Calculated properties

Formula, Case, Functional, Result
otherwise hydrogen-terminated Si(001) 2x1 surface, "reaction NH3(g) → NH2* + H* (dissociative adsorption) at the two atoms of one dimer (bare Si and bare Si), A = 2.36 nm² per surface cell", r²SCAN+rVV10, TS distance between the N and Si atoms that become bonded 1.85 Å; TS distance between the H and Si atoms that become bonded 1.83 Å; d(N–H) at the TS (bond cleaved) 1.41 Å; lower bound on the size of the imaginary frequency along the reaction coordinate at the TS 1387 cm⁻¹
otherwise H-covered 4H-SiC(0001), "reaction NH3(g) → NH2* + H* (dissociative adsorption) at two neighbouring top atoms (bare Si and bare Si), 0.98 nm² cell", r²SCAN+rVV10, TS distance between the N and Si atoms that become bonded 1.84 Å; TS distance between the H and Si atoms that become bonded 1.98 Å; d(N–H) at the TS (bond cleaved) 1.26 Å; lower bound on the size of the imaginary frequency along the reaction coordinate at the TS 1005 cm⁻¹
otherwise hydrogen-terminated Si(001) 2x1 surface, "reaction NH3(g) → NH2* + H* (dissociative adsorption; NH2 goes to the Si atom and H to the Ge atom) at the two atoms of one dimer (bare Si and bare Ge), A = 2.36 nm² per surface cell", r²SCAN+rVV10, TS distance between the N and Si atoms that become bonded 1.84 Å; TS distance between the H and Ge atoms that become bonded 1.81 Å; d(N–H) at the TS (bond cleaved) 1.46 Å; lower bound on the size of the imaginary frequency along the reaction coordinate at the TS 1312 cm⁻¹